Computed values

PBE run on B1 aluminum nitride finished: formation enthalpy = -1.2 eV per atom [experimental value: AlN (P63mc): formation enthalpy = -76.47 kcal/mol (single crystal, 298.15 K, direct nitridation calorimetry)]
HSE06@PBE run on Cs₄ClBr₃ (space group Cmmm) finished: computed energy gap = 5.5 eV